We ran DFT-r2SCAN on a Ga atom (bonded to 4 O; 3.62 Å from the defect) at an O vacancy (charge +2; the missing O was bonded to 1 Ga and 2 Zn; nearest metals Ga at 2.0 Å, Zn at 2.1 Å, Zn at 2.7 Å, Ga at 3.1 Å and Ga at 3.1 Å) in InGaZnO4 quenched into the amorphous state at 3 K ps⁻¹ (remark: not checked against measurements; a learned potential made the glass; the structure isn't a minimum in HSE06; includes a lasting rearrangement of the glass; without the cell's charged background, about 0.2 eV higher per unit of positive charge; with the core hole its sign may differ) and found that its initial-state Ga 1s binding-energy shift (relative to its element's mean in the defect-free film) is -0.27 eV and its initial-state Ga 1s binding-energy shift (relative to the same atom without the defect) is -0.30 eV.